Computed values

According to r2SCAN+rVV10, the reaction Si-H* + MoO2(acac)2 → Si-(MoO2(acac)2·H)* (MoO2(acac)2 = bis(acetylacetonato)dioxomolybdenum) on Si(100)-(2×1):H with one H per dimer atom (surface cell area 2.36 nm²) (remark: not checked against measurements; the path was followed in a higher electronic state) has a reaction energy with the products still adsorbed, referenced to the separated reactants of -1.58 eV.

According to transition-state theory on optB88-vdW//r2SCAN+rVV10, H2O adsorbed on a full inhibitor layer of 3-hexyne (bound by hexyne → C6H9* + ½ H2; 3.4 per nm²) on Co (0001), bare (surface cell area 1.47 nm²) (remark: r2SCAN+rVV10 missed its lab check on layers' densities and losses) has an Arrhenius activation energy of molecular desorption at 250 °C of 0.13 eV, a log10 of the rate coefficient for molecular desorption in s⁻¹ at 150 °C of 11.9, a log10 of the rate coefficient for molecular desorption in s⁻¹ at 250 °C of 12.3, a log10 of the rate coefficient for molecular desorption in s⁻¹ at 350 °C of 12.5 and a log10 of the rate coefficient for molecular desorption in s⁻¹ at 450 °C of 12.6.

At the transition-state theory on optB88-vdW//r2SCAN+rVV10 level, MoO2Cl2 adsorbed on a full inhibitor layer of bis(dimethylamino)dimethylsilane (bound by SiMe2(NMe2)2 → SiC4H12N* + C2H6N*; 1.3 per nm²) on clean TiSi2(001) with the C54 structure (1.57 nm² supercell, gas pressure 10 Pa) (remark: not checked against measurements; the slab has a lower form; with estimated vibrations) shows a log10 θ_mol,eq (fractional, non-reactive) at 400 °C of 0.0.

According to r2SCAN+rVV10, MoCl5 adsorbed on a full inhibitor layer of (dimethylamino)trimethylsilane (bound by SiMe3(NMe2) → SiC5H14N* + ½ H2; 1.9 per nm²) on distorted cubic TaN(100), bare (surface cell area 1.54 nm²) (remark: its electronic state is in doubt; the ideal slab's distortion is peculiar to this cell) has a shortest distance from the molecule's Cl to the surface's Ta of 2.44 angstrom, a h(Mo) of the precursor above the uppermost heavy atom of the unperturbed layer of -2.8 angstrom and a total Bader charge of the adsorbed molecule of -1.81 e.

According to transition-state theory on optB88-vdW//r2SCAN+rVV10, tetrakis(dimethylamido)hafnium adsorbed on GaN(0001) with 3/4 ML OH and 1/4 ML H2O on the top-layer Ga atoms (surface cell area 1.05 nm²) (remark: not checked against measurements; a lower, reacted state exists; the polar slab has an unscreened field; the slab has a lower form) has an Arrhenius activation energy of molecular desorption at 250 °C of 1.08 eV, a log10 of the rate coefficient for molecular desorption in s⁻¹ at 150 °C of 10.0 and a log10 of the rate coefficient for molecular desorption in s⁻¹ at 250 °C of 12.4.

At the transition-state theory on optB88-vdW//r2SCAN+rVV10 level, H2O adsorbed on a full inhibitor layer of 1,2,4-triazole (bound by triazole → C2H2N3* + ½ H2; 5.4 per nm²) on Cu (111), bare (1.48 nm² supercell, gas pressure 10 Pa) (remark: r2SCAN+rVV10 missed its lab check on layers' densities and losses; includes a rearrangement of the surface) shows a log10 θ_mol,eq (fractional, non-reactive) at 250 °C of -10.9.

At the transition-state theory on ωB97M-V//r2SCAN+rVV10 level, the reaction Ru(EtCp)* + H2 → RuH* + EtCpH on Ru(EtCp)(NC4H4)-exposed amorphous Ta2O5 (4.7 OH·nm⁻²) carrying O-Ru(EtCp)* from reaction with O-H*, with pyrrole released (1.27 nm² supercell, gas pressure 10 Pa) (remark: not checked against measurements; a lower path may exist; one patch of a glass that a learned potential made; the product can fall back, so it assumes a further step that takes 1 s; the slab has a lower form) shows a log10 of the net turnover frequency in s⁻¹ at 150 °C, neglecting competing reactions of -16.7, a log10 of the net turnover frequency in s⁻¹ at 250 °C, neglecting competing reactions of -13.9, a log10 of the net turnover frequency in s⁻¹ at 350 °C, neglecting competing reactions of -10.4 and a log10 of the net turnover frequency in s⁻¹ at 450 °C, neglecting competing reactions of -8.0.

At the transition-state theory on r2SCAN+rVV10 level, MoO2Cl2 adsorbed on a full inhibitor layer of butanethiol (bound by BuSH + OH* → C4H9S* + H2O; 5.7 per nm²), less one molecule per cell, on Co native oxide surface model: wurtzite CoO(0001), 5.7 OH/nm², all bridging (1.40 nm² supercell, gas pressure 10 Pa) (remark: not checked against measurements; it binds more strongly between the inhibitors; rates may be too high at low temperature; with estimated vibrations) shows a log10 θ_mol,eq (fractional, non-reactive) at 400 °C of -9.6.

According to transition-state theory on rev-vdW-DF2//r2SCAN+rVV10, the reaction Ru(tmm)(CO)3 → C7H5O3Ru* + H* (by C-H scission, on the surface's metal atoms; Ru(tmm)(CO)3 = tricarbonyl(trimethylenemethane)ruthenium) on W(110) with a (2×1) array of threefold-coordinated O adatoms at a coverage of 0.5 ML (1.13 nm² supercell, gas pressure 10 Pa) (remark: this method missed its lab check on sticking probabilities; a bond of the adsorbed molecule is much longer than in the gas; a lower, reacted state exists; a structure isn't fully relaxed; the saddle may be that of another motion) has an Arrhenius activation energy of the surface reaction starting from the adsorbed state at 250 °C of 1.00 eV and a log10 of the first-order rate constant for reaction of the adsorbed species, in s⁻¹, at 250 °C of 5.0.

At the optB88-vdW//r2SCAN+rVV10 level, the reaction C6H18NSi2* → CH3* + C5H15NSi2* at a full inhibitor layer of hexamethyldisilazane (bound by SiMe3(NHSiMe3) → Si2C6H18N* + ½ H2; 1.7 per nm²) on bare TiN(100) slab (surface cell area 1.78 nm²) (remark: r2SCAN+rVV10 missed its lab check on layers' densities and losses; the products may lie far above their lowest places) shows a ΔE_rxn (adsorbed products) of 0.92 eV.

According to optB88-vdW//r2SCAN+rVV10, H2 adsorbed on AlN(0001), with NH2 on three in four of the top Al atoms and NH3 on the rest, carrying the product of Mo(C6H6)2 → Mo(C6H6)* + C6H6 (surface cell area 1.00 nm²) (remark: not checked against measurements; the polar slab has an unscreened field; the precursor's own reaction is doubtful) has a molecular adsorption energy (negative if bound) of -0.08 eV.

At the transition-state theory on optB88-vdW//r2SCAN+rVV10 level, the reaction MoO2Cl2 → MoOCl2* + O* at a full inhibitor layer of (dimethylamino)trimethylsilane (bound by SiMe3(NMe2) → SiC5H14N* + ½ H2; 2.0 per nm²) on Rh (111), bare (0.99 nm² supercell, gas pressure 10 Pa) (remark: not checked against measurements; its electronic state is in doubt; r2SCAN+rVV10's magnetism here may be an artefact; the inhibitors move aside, over an unknown barrier; with estimated vibrations) shows a log10 of the first-order rate constant for reaction of the adsorbed species, in s⁻¹, at 400 °C of 3.0.

At the transition-state theory on r2SCAN+rVV10 level, the reaction Cu(hfac)2 → Cu(hfac)* + hfac* (Cu(hfac)2 = bis(hexafluoroacetylacetonato)copper) at a full inhibitor layer of aniline (bound by aniline → C6H6N* + ½ H2; 1.9 per nm²) on bare Ru(0001) (1.57 nm² cell, gas at 10 Pa) (remark: not checked against measurements; from a constrained structure, not a true saddle; with estimated vibrations) shows a decadic logarithm of the reverse reaction rate constant, k in s⁻¹, at 250 °C of 6.6 and a log10 of the reactive uptake coefficient at 250 °C of 0.0.

According to HSE06-D3(BJ)//r2SCAN+rVV10, the reaction MoO2Br* + H2 → MoHO2* + HBr on amorphous MoO3 (OH coverage 4.1 nm⁻²) as native molybdenum oxide, functionalized via O-H* + MoO2Br2 → O-MoO2Br* + HBr (surface cell area 1.46 nm²) (remark: not checked against measurements; one patch of a glass that a learned potential made; the precursor's own reaction is doubtful) has a barrier height measured from the adsorbed state of 1.28 eV, an energy of the transition state with respect to the separated reactants of 1.19 eV, a reaction energy with the products still adsorbed, referenced to the separated reactants of 0.91 eV, an energy of the separated products relative to the separated reactants of 1.27 eV, a ΔE_rxn (separated reactants → separated products, surface annealed) of 1.13 eV and a by-product desorption energy of 0.36 eV.

At the transition-state theory on rev-vdW-DF2//r2SCAN+rVV10 level, the reaction C4H9S* → C4H9* + S* at a full inhibitor layer of butanethiol (bound by BuSH → C4H9S* + H*; 2.5 per nm²) on bare TiC(100) (1.21 nm² cell) (remark: r2SCAN+rVV10 missed its lab check on layers' densities and losses; a product that is written as adsorbed lies loose; the loss may only thin the layer; the product can fall back, so it assumes a further step that takes 1 s; the products may lie far above their lowest places; with estimated vibrations) shows a log10 of the net turnover frequency in s⁻¹ at 150 °C, neglecting competing reactions of -5.5, a log10 of the net turnover frequency in s⁻¹ at 250 °C, neglecting competing reactions of -4.3, a log10 of the net turnover frequency in s⁻¹ at 350 °C, neglecting competing reactions of -3.4 and a log10 of the net turnover frequency in s⁻¹ at 450 °C, neglecting competing reactions of -2.8.

According to transition-state theory on r2SCAN+rVV10, the reaction MoCl5 → MoCl4* + Cl* at a full inhibitor layer of CF3C2H4SH (bound by CF3C2H4SH → C3H4SF3* + ½ H2; 5.9 per nm²) on Mo (110), bare (1.54 nm² supercell, gas pressure 10 Pa) (remark: not checked against measurements; from a constrained structure, not a true saddle; the top may be a constrained point on the way into the layer; with estimated vibrations) has a log10 of the frequency factor for reaction of the adsorbed molecule in s⁻¹ at 400 °C of 12.2 and a log10 of the first-order rate constant for reaction of the adsorbed species, in s⁻¹, at 400 °C of -24.4.